1. Zr2TaGe2 (P4/mbm): r2SCAN+rVV10 shear modulus G 104 GPa, modulus of elasticity in tension 255 GPa
2. SrGdBi (P4/nmm): r2SCAN+rVV10 enthalpy of formation -0.91 eV/atom
3. Zr3TiO8 (P1): G0W0 from r2SCAN calculated Eg (G0W0) 5.30 eV
4. Y2Zn17 (R-3m): DFT (r2SCAN) bulk elastic modulus 95 GPa